DFT results

harmonic transition-state theory on optB88-vdW//rev-vdW-DF2 predicts that the reaction Ru(C2H5)Cp(CO)2* → Ru(cyclo[CCHCHCHCH])(C2H5)(CO)2* + H* on Ru(0001) precovered with 5.0 O per nm² (slab area 1.59 × 10⁻¹⁴ cm² per cell) (remark: the same calculation in rev-vdW-DF2 missed its lab check on clean surfaces' barriers; may be too fast, as any rise to the separated fragments isn't counted) has a log10 of the forward rate constant in s⁻¹ (200 °C) of 6.5, a log10 of the forward rate constant in s⁻¹ (300 °C) of 7.5 and a log10 of the forward rate constant in s⁻¹ (400 °C) of 8.2.

harmonic transition-state theory on RPBE//rev-vdW-DF2 gives the reaction CH2CH2CO* + O* → CHCH2CO* + OH* on Ir(100) a log10 of the forward rate constant in s⁻¹ (200 °C, per site at unit coverages) of 2.1, a log10 of the forward rate constant in s⁻¹ (300 °C, per site at unit coverages) of 3.9, a log10 of the forward rate constant in s⁻¹ (400 °C, per site at unit coverages) of 5.2 and a log10 of the backward rate constant in s⁻¹ (300 °C, per site at unit coverages) of 0.5.

harmonic transition-state theory on r²SCAN+rVV10//rev-vdW-DF2 gives MoN(PF3)* dissociation to MoN* + PF3* on β-Mo2N(001) (Mo/N termination) (remark: the same calculation in rev-vdW-DF2 missed its lab check on barriers; a ligand is bound by another atom than usual; no saddle was found on the path) a log10 of the forward rate constant in s⁻¹ (200 °C) of 7.4, a log10 of the forward rate constant in s⁻¹ (300 °C) of 8.6 and a log10 of the forward rate constant in s⁻¹ (400 °C) of 9.4.

harmonic transition-state theory on RPBE//rev-vdW-DF2 predicts that HI* dissociation into H* and I* on PF3-covered Mo(110) (PF3 coverage 3.6 nm⁻²) (slab area 1.12 × 10⁻¹⁴ cm² per cell) (remark: the saddle is mainly another motion than the bond's breaking) has a log10 of the forward rate constant in s⁻¹ (200 °C) of 13.0, a log10 of the forward rate constant in s⁻¹ (300 °C) of 13.1, a log10 of the forward rate constant in s⁻¹ (400 °C) of 13.1 and a log10 of the backward rate constant in s⁻¹ (300 °C, per site at unit coverages) of -7.5.

harmonic transition-state theory on r²SCAN+rVV10//rev-vdW-DF2 gives the elementary reaction cyclo[C(CH3)(SiCl2)CHCHCHCH]_ads → cyclo[C(CH3)(SiCl)CHCHCHCH]_ads + Cl_ads over Si-terminated ZrSi2(021) (axis setting c < a < b) (remark: the same calculation in rev-vdW-DF2 missed its lab check on barriers) a log10 of the forward rate constant in s⁻¹ (200 °C) of 7.0, a log10 of the forward rate constant in s⁻¹ (300 °C) of 7.9, a log10 of the forward rate constant in s⁻¹ (400 °C) of 8.6 and a log10 of the backward rate constant in s⁻¹ (300 °C, per site at unit coverages) of 2.9.

harmonic transition-state theory on RPBE//rev-vdW-DF2 predicts that the reaction Co(CH2CHCH2)(CO)3* + H* → Co(CO)3* + CH3CHCH2* on the Co(0001) surface (remark: a ligand is bound by another atom than usual) has a log10 of the forward rate constant in s⁻¹ (200 °C, per site at unit coverages) of 1.4, a log10 of the forward rate constant in s⁻¹ (300 °C, per site at unit coverages) of 3.6, a log10 of the forward rate constant in s⁻¹ (400 °C, per site at unit coverages) of 5.1 and a log10 of the backward rate constant in s⁻¹ (300 °C, per site at unit coverages) of 0.0.

harmonic transition-state theory on RPBE//rev-vdW-DF2 gives the elementary step Al(CH3)2Cl* → Al(CH3)2* + Cl* on RhAl(110) (Al/Rh termination, F precoverage 11.9 nm⁻²) (slab area 1.01 × 10⁻¹⁴ cm² per cell) (remark: the surface itself rearranges; the layer rearranges into a higher form than its reference, and a lower one may exist; an adsorbed state may be short-lived; it may split as it lands; the layer has a lower arrangement that the search missed; may include a further rebuilding of the surface; may be too fast, as any rise to the separated fragments isn't counted) a log10 of the forward rate constant in s⁻¹ (200 °C) of 13.0, a log10 of the forward rate constant in s⁻¹ (300 °C) of 13.1 and a log10 of the forward rate constant in s⁻¹ (400 °C) of 13.1.

harmonic transition-state theory on r²SCAN+rVV10//rev-vdW-DF2 gives AlH2I* dissociating to AlH2* + I* on Al/Cu-terminated η2-CuAl(001) (b < c < a) (remark: the same calculation in rev-vdW-DF2 missed its lab check on barriers) a log10 of the forward rate constant in s⁻¹ (200 °C) of 10.4, a log10 of the forward rate constant in s⁻¹ (300 °C) of 10.7, a log10 of the forward rate constant in s⁻¹ (400 °C) of 10.9, a log10 of the backward rate constant in s⁻¹ (300 °C, per site at unit coverages) of 10.2 and a log10 of the reaction probability per collision from the gas (300 °C) of 0.0.

harmonic transition-state theory on r²SCAN+rVV10//rev-vdW-DF2 gives the reaction Al(N(CH3)2)2F* → Al(N(CH3)2)F* + N(CH3)2* on Al-terminated D023-ZrAl3(110) (remark: the same calculation in rev-vdW-DF2 missed its lab check on barriers) a log10 of the forward rate constant in s⁻¹ (200 °C) of 4.2, a log10 of the forward rate constant in s⁻¹ (300 °C) of 5.8, a log10 of the forward rate constant in s⁻¹ (400 °C) of 7.0, a log10 of the backward rate constant in s⁻¹ (300 °C, per site at unit coverages) of 4.3 and a log10 of the reaction probability per collision from the gas (300 °C) of 0.0.

harmonic transition-state theory on rev-vdW-DF2 predicts that the reaction Ni(CH2CHCH2)(Cp)* → Ni(CH2CHCH2)* + (Cp)* on Al/Ni-terminated NiAl(110) precovered with 4.3 C2H5 per nm² (slab area 0.94 × 10⁻¹⁴ cm² per cell) (remark: this method missed its lab check on clean surfaces' barriers; the layer rearranges into a higher form than its reference, and a lower one may exist; a lower path, on which other bonds change too, may exist; a lower path may have been missed; only an estimate, as no saddle converged; may be too fast, as any rise to the separated fragments isn't counted) has a log10 of the forward rate constant in s⁻¹ (200 °C) of -12.4, a log10 of the forward rate constant in s⁻¹ (300 °C) of -8.2, a log10 of the forward rate constant in s⁻¹ (400 °C) of -5.1 and a log10 of the reaction probability per collision from the gas (300 °C, if the layer doesn't block it) of -21.9.

harmonic transition-state theory on r²SCAN+rVV10//rev-vdW-DF2 predicts that the surface reaction Hf(NH3)I_ads → HfI_ads + NH3_ads at the Hf/N-terminated (100) surface of HfN (remark: the same calculation in rev-vdW-DF2 missed its lab check on barriers; the saddle is mainly another motion than the bond's breaking) has a log10 of the forward rate constant in s⁻¹ (200 °C) of 3.1, a log10 of the forward rate constant in s⁻¹ (300 °C) of 4.6, a log10 of the forward rate constant in s⁻¹ (400 °C) of 5.7 and a log10 of the backward rate constant in s⁻¹ (300 °C, per site at unit coverages) of 6.0.

harmonic transition-state theory on RPBE//rev-vdW-DF2 predicts that the reaction Si3H8* → SiH3SiH2* + SiH3* on Co/Si-terminated CoSi(100) precovered with 3.4 CH2CHCH2 per nm² (1.17 nm² cell) (remark: the layer rearranges into a higher form than its reference, and a lower one may exist; it may split as it lands; the barrier may be far too high, as the path may not begin at the reactant's lowest pose; a lower path, on which other bonds change too, may exist; the reactant is unbound in this method, so this means little) has a log10 of the forward rate constant in s⁻¹ (200 °C) of -13.5, a log10 of the forward rate constant in s⁻¹ (300 °C) of -9.2 and a log10 of the forward rate constant in s⁻¹ (400 °C) of -6.1.

harmonic transition-state theory on rev-vdW-DF2 gives RhO(acac)* → Rh(acac)* + O* on the Rh(100) surface (acac: acetylacetonate) (remark: this method missed its lab check on barriers) a log10 of the forward rate constant in s⁻¹ (200 °C) of 7.4, a log10 of the forward rate constant in s⁻¹ (300 °C) of 8.4, a log10 of the forward rate constant in s⁻¹ (400 °C) of 9.1 and a log10 of the backward rate constant in s⁻¹ (300 °C, per site at unit coverages) of 8.2.

harmonic transition-state theory on r²SCAN+rVV10//rev-vdW-DF2 predicts that the reaction Ta(N(CH3)2)4(NH)* + H* → Ta(N(CH3)2)3(NH)* + HN(CH3)2* on N-terminated ε-TaN(10-11) (remark: the same calculation in rev-vdW-DF2 missed its lab check on barriers) has a log10 of the forward rate constant in s⁻¹ (200 °C, per site at unit coverages) of -12.5, a log10 of the forward rate constant in s⁻¹ (300 °C, per site at unit coverages) of -8.0, a log10 of the forward rate constant in s⁻¹ (400 °C, per site at unit coverages) of -4.9 and a log10 of the backward rate constant in s⁻¹ (300 °C, per site at unit coverages) of -18.0.

harmonic transition-state theory on r²SCAN+rVV10//rev-vdW-DF2 predicts that the surface reaction AlH(CH3)2Cl(ads) + TiCl3(ads) → Ti(CH3)Cl3(ads) + AlH(CH3)Cl(ads) on Al-terminated Al3Ti(110) (remark: the same calculation in rev-vdW-DF2 missed its lab check on barriers; may include the slab's own magnetism; a lower path, on which other bonds change too, may exist) has a log10 of the forward rate constant in s⁻¹ (200 °C, per site at unit coverages) of 2.8, a log10 of the forward rate constant in s⁻¹ (300 °C, per site at unit coverages) of 4.4 and a log10 of the forward rate constant in s⁻¹ (400 °C, per site at unit coverages) of 5.5.

harmonic transition-state theory on rev-vdW-DF2 gives CH3CHNCH3* → CH3CNCH3* + H* on Co/Si-terminated CoSi2(110) (remark: this method missed its lab check on barriers) a log10 of the forward rate constant in s⁻¹ (200 °C) of 10.4, a log10 of the forward rate constant in s⁻¹ (300 °C) of 10.9, a log10 of the forward rate constant in s⁻¹ (400 °C) of 11.2, a log10 of the backward rate constant in s⁻¹ (300 °C, per site at unit coverages) of 8.8 and a log10 of the reaction probability per collision from the gas (300 °C) of 0.0.